Computed values

Within DFT (PBE), a neutral Nb vacancy in rock-salt NbC (Fm-3m) (32-atom cell) is found to have a density of states within about 0.4 eV of the Fermi level of 0.352 states/eV per atom.
Within DFT (PBEsol), NbPS (Immm, #71) (remark: doubtful: the average over energy may be far from the value at the Fermi level itself, and can even change the other way) is found to have a density of states within about 0.4 eV of the Fermi level of 0.520 states/eV per atom.
Within DFT-LDA, Ga4P3N (P-43m, #215) (remark: doubtful) is found to have a density of states within about 0.4 eV of the Fermi level of 0.042 states/eV per atom.
HfZr4N5 (I4/m, #87) was studied in DFT (PBE), where its density of states within about 0.4 eV of the Fermi level equals 0.326 states/eV per atom.
Within DFT (PBEsol), an isolated sheet of HfSn2Te4SSe is found to have a density of states within about 0.4 eV of the Fermi level of 0.303 states/eV per atom and an energy of mixing from HfSn2S5Se and HfSn2Te5Se as such sheets of -25.51 meV/atom.
Within DFT (PBE), the W_Nb (q = 0) defect in WNb2 (P-3m1, #164) (biaxial ε_∥ = +1% in (0001) ({111} in cubic indices), 27 atoms/cell) is found to have a density of states within about 0.4 eV of the Fermi level of 0.874 states/eV per atom.
NaSn2As2 (R-3m, #166) was studied in DFT-LDA, where its density of states within about 0.4 eV of the Fermi level equals 0.290 states/eV per atom.
Si4Ge3C (P-43m, #215) was studied in DFT-LDA, where its density of states within about 0.4 eV of the Fermi level equals 0.079 states/eV per atom.
Within vdW-DF-cx, the Va_Se (q = 0) defect in SnWS2TeSe (P3m1, #156) (24 atoms/cell) is found to have a density of states within about 0.4 eV of the Fermi level of 0.286 states/eV per atom.
Within r2SCAN meta-GGA, the Va_N (q = 0) defect (next to 5 Hf and 1 Zr) in Hf4ZrN5 (I4/m, #87) (30 atoms/cell) is found to have a density of states within about 0.4 eV of the Fermi level of 0.309 states/eV per atom.
Within DFT (PBE), the S_Br defect in Ti2PBr (P-6m2, #187) (dopant: S, 11.1%) (remark: doubtful: the average over energy may be far from the value at the Fermi level itself, and can even change the other way) is found to have a density of states within about 0.4 eV of the Fermi level of 0.477 states/eV per atom.
Within rev-vdW-DF2, the P_S defect (next to 2 Cd, 1 Co and 1 Sb) in CoCdSb2S2 (Pm, #6) (sublattice concentration 1/8) is found to have a density of states within about 0.4 eV of the Fermi level of 0.382 states/eV per atom.
Within DFT (PBE), the Pt_Au defect in Zr2Au (I4/mmm, #139) (sublattice concentration 1/9) (remark: doubtful: the average over energy may be far from the value at the Fermi level itself, and can even change the other way) is found to have a density of states within about 0.4 eV of the Fermi level of 0.680 states/eV per atom.
CoNi4Al5 (Cmmm) was studied in DFT (PBEsol), where its density of states within about 0.4 eV of the Fermi level equals 0.494 states/eV per atom, its spin polarisation near the Fermi level equals 0.32 % and its largest spin moment on one atom equals 0.236 μB.
The S_Mo (q = 0) defect in ZrMoS4 (P-6m2, #187) (54 atoms/cell) was studied in GFN1-xTB (tight binding), where its density of states within about 0.4 eV of the Fermi level equals 0.282 states/eV per atom.
SnGe (Cm, #8) was studied in DFT (PBE), where its density of states within about 0.4 eV of the Fermi level equals 0.160 states/eV per atom.